Calculations on gaseous (CH2SiH2)2⁺ (doublet, cation of: 1,3-disilacyclobutane) with ωB97X-D3(BJ) yield a Hirshfeld q_min(CH2) of -0.06 e, a most positive Hirshfeld charge on a single CH2 group of 0.12 e, a Hirshfeld charge q(SiH2) per group of 0.47 e, a lowest CH2 group spin population (Hirshfeld) of 0.02, a highest CH2 group spin population (Hirshfeld) of 0.59 and a Hirshfeld Nα − Nβ for each SiH2 group of 0.19.
With ωB97X-D3(BJ), we obtain for gaseous 1-C4H8 (name: 1-butene) a Hirshfeld q_min(CH2) of -0.02 e, a most positive Hirshfeld charge on a single CH2 group of 0.02 e, a Hirshfeld fragment charge q(CH) of -0.02 e and a Hirshfeld fragment charge q(CH3) of 0.02 e.
With ωB97X-D3(BJ), we obtain for gaseous dmp (name: 3-dimethylaminopropyl radical) a Hirshfeld q_min(CH2) of -0.02 e, a most positive Hirshfeld charge on a single CH2 group of 0.05 e, a Hirshfeld charge on N of -0.15 e, a Hirshfeld charge q(CH3) per group of 0.06 e, a lowest CH2 group spin population (Hirshfeld) of 0.01 and a highest CH2 group spin population (Hirshfeld) of 0.85.